Calculated properties

Formula  Symmetry  System  Method  Remark  Result
TiV2Cr  P4/mmm  (110) surface, 8.3 Å film  r²SCAN+rVV10  -  DOS near EF (about ±0.2 eV) 1.044 states/eV per atom
Ag2Au3In3  C2/m  Pb-on-In substitution (next to 4 Ag and 6 Au), 1 in 9  HSE06 hybrid DFT  doubtful: it includes the strain energy of another functional's geometry  substitutional energy 0.50 eV